First-principles data

tetragonal ordered Mg0.2Zn0.8O (I4/m, no. 87) / DFT-r2SCAN / atomic volume 10 Å³/atom
rhombohedral Hf3H8 (R-3m, no. 166) / DFT-r2SCAN / atomic volume 8 Å³/atom
monoclinic Th(TeO3)2 (P21/c, no. 14), start: HSE06 / G0W0 from HSE06 (with r²SCAN's spin-orbit coupling added) / lowest direct HSE06+G0W0 bandgap with SOC 5.97 eV / G0W0+SOC offset of the lowest direct gap above the band gap (HSE06 starting point) 0.05 eV
monoclinic NiV2O6 (C2/c, no. 15) / r²SCAN+U / E_form -2.1 eV per atom
AlB2-type TiB2 (P6/mmm, no. 191) / DFT-r2SCAN / volumetric mass density 4.52 g/cc / E_coh 6.80 eV per atom / density of states at the Fermi energy 0.124 per eV per atom; vs expt.: density = 4.52 g/cm³ (hexagonal, theoretical density), cohesive energy = 1860 kJ/mol
CsTlBa2V2O8 (P21) / DFT-HSE06 / calculated VBM–CBM gap 4.9 eV
tetragonal TlRaO3 (I4/mcm, no. 140) / r²SCAN, Reuss's bound at 300 K / r2SCAN Reuss-averaged bulk modulus at room temperature 79.4 GPa
Si2Te3 (Cm) / DFT-HSE06 / E_form -0.1 eV per atom; vs expt.: Si2Te3 (P-31c): formation enthalpy = -18.6 kcal/mol (298 K)
monoclinic Cs2RbCa2VMo2O12 (C2/c, no. 15) / DFT-r2SCAN / E_form -2.6 eV per atom
tetragonal ordered Sn0.5Si0.5Se2 (I-42m, no. 121) / DD-r²SCANH with spin-orbit coupling / excess of the smallest direct bandgap over the fundamental bandgap at the DD-r2SCANH level 0.15 eV
monoclinic Sb2Te3 (C2/m, no. 12), temperature: 600, carriers: electrons, doping: 19 / strained cells' stresses (r²SCAN+rVV10) / longitudinal modulus used as AMSET input 49 GPa
trigonal K2O (P-3m1, no. 164) / HSE06+D3 / calculated VBM–CBM gap 2.7 eV